Computed values

Task: estimate the LDA result for the (11-20) surface of Ni2CuAl4 in R3m, #160 (4.1 Å film) (remark: doubtful: the k-mesh, or the interpolation on it, may be too coarse).
Answer: density of states N(E) averaged over approximately E_F ± 0.2 eV 0.621 states/eV per atom

Task: estimate the PBEsol result for the (100) surface of GeSiC2 in Ama2, #40 (10.6 Å film).
Answer: density of states N(E) averaged over approximately E_F ± 0.2 eV 0.255 states/eV per atom